r2SCAN predicts that Y3ScRu4 (space group P4/mmm) has an EFG tensor eigenvalue Vzz for Sc of 1.21 ×10²¹ V/m², an electric field gradient asymmetry η at the scandium nucleus of 0.00, a magnitude of the Sc quadrupole coupling constant of 6.45 MHz and a highest Sc NQR frequency of 1.38 MHz.

r2SCAN predicts that BiP5O14 (space group Pnma, no. 62) has an average QTAIM atomic volume of Bi of 16.3 Å^3, an average QTAIM atomic volume of P of 2.9 Å^3 and an average QTAIM atomic volume of O of 16.0 Å^3.

r2SCAN gives LiCsP2O6 (space group Fdd2, no. 43) an energy offset between the first and second valence bands of 0.00 eV.

r2SCAN predicts that YLa3N4 (space group P2/c, no. 13) has a lanthanum 5d occupation number per atom of 1.5, a normalized first moment of the occupied La 5d projected density of states about the VBM of -1.74 eV, a lanthanum 4f occupation number per atom of 0.2, a normalized first moment of the occupied La 4f projected density of states about the VBM of -1.21 eV, an yttrium 4d occupation number per atom of 1.4 and a normalized first moment of the occupied Y 4d projected density of states about the VBM of -1.63 eV.